Simulation summary

Calculations on a Ga atom (bonded to 3 C, and to Ni and 2 Al of the surface) of intact adsorbed GaEt3 on bare NiAl(110) (coverage 1.08 per nm²) with PBEsol ΔSCF on r²SCAN+rVV10 geometries (remark: not checked against measurements; at best metastable, as a reacted form is lower) yield a core-level Ga 2p3/2 binding-energy shift (relative to Ga bonded to 3 C in gaseous GaEt3, after adding the adsorbate-free surface's work function) of -1.90 eV. Calculations on the aqueous conversion of [Cu(SO4)(H2O)5] (octahedral, doublet, ligand bound by 1 sulfuryl O) to [Cu(SO4)(H2O)4] (square pyramidal, doublet, ligand bound by 1 sulfuryl O) (balanced by liquid water; ligand, in any protonation state: sulfate) with r²SCAN-D4/SMD//B3LYP-D4 with no outer waters (remark: not checked against measurements) yield a standard Gibbs energy difference (products − reactants) at 25 °C of -4.0 kJ/mol. Calculations on the gas-phase reaction WOCl4(AsH3) → WOCl4 + AsH3 with ωB97M-V//PBE0-D3(BJ) (remark: this method missed its lab check) yield a bond dissociation enthalpy at 298 K of 31.1 kJ/mol, a Δ_rG (298 K, 1 bar) of -13 kJ/mol, a Δ_rG (500 K, 1 bar) of -44 kJ/mol and a Δ_rG (700 K, 1 bar) of -75 kJ/mol. Calculations on a free-standing (100) film of 6 cation layers cut from brookite (Pbca) TiO2 (indexed on a 9.2 × 5.4 × 5.1 Å cell, at +2% biaxial strain, bare) with HSE06 on r²SCAN+rVV10 geometries (remark: not checked against measurements; the k-mesh can miss a band edge) yield a mean electron affinity χ of the two faces, referenced to the bulk conduction band minimum of 5.00 eV.